{"formula": "monoclinic Bi₂FeCrO₆ (bismuth iron chromium oxide)", "sg": "No. 7", "xc": "r2SCAN+U", "modulus of rigidity [GPa]": 70, "tensile modulus [GPa]": 176}
{"formula": "triclinic CaP₃NOF₁₈", "sg": "No. 1", "xc": "r2SCAN+rVV10", "bulk elastic modulus [GPa]": 15}
{"formula": "RbCdAlTe3", "sg": "C2/c", "xc": "HSE", "theoretical E_gap [eV]": 2.50}
{"formula": "orthorhombic NbTaCaO₄", "sg": "No. 28", "xc": "r²SCAN", "V/N [Å3/atom]": 12.5}
{"formula": "YZr2N3", "sg": "P4/nmm", "case": "spin-orbit: if heavy", "xc": "isotropic Eliashberg theory in r2SCAN", "superconducting critical temperature Tc from the isotropic Eliashberg equations [K]": 11.5}
{"formula": "tetragonal InRh₂Sc", "sg": "No. 123", "xc": "r²SCAN", "theoretical E_gap [eV]": 0.00}
{"formula": "tetragonal SnFe₉", "sg": "No. 83", "xc": "r²SCAN", "bulk elastic modulus [GPa]": 151}
{"formula": "Sr3CaMn2O8", "sg": "P4mm", "case": "(210) surface", "xc": "r2SCAN+U", "surface energy [J/m²]": 1.36}
{"formula": "orthorhombic GaNi₂O₄", "sg": "No. 74", "case": "double counting: following, bands: r2scan, kelvin: 600, wavelength: 5000", "xc": "r2SCAN+DMFT at 600 K with no U on the anions, paramagnetic, from the conductivity under 0.5 eV", "DMFT plasma frequency from the optical conductivity below 0.5 eV [eV]": 1.74}
{"formula": "MgNbO3", "sg": "R3c", "xc": "HSE", "magnetic moment per atom [Bohr magnetons per atom]": 0.20}
{"formula": "monoclinic ordered CuAlTe₁.₅Se₀.₅", "sg": "No. 5", "xc": "r2SCAN+rVV10", "modulus of rigidity [GPa]": 28, "tensile modulus [GPa]": 73}
{"formula": "hexagonal SnBi₂S₄", "sg": "No. 186", "xc": "r2SCAN+rVV10", "ΔHf [eV atom⁻¹]": -0.42}